Simulation summary

r2SCAN0 run on Cs3Li2F5 (space group Amm2) finished: mean atomic volume = 20.9 Å³/atom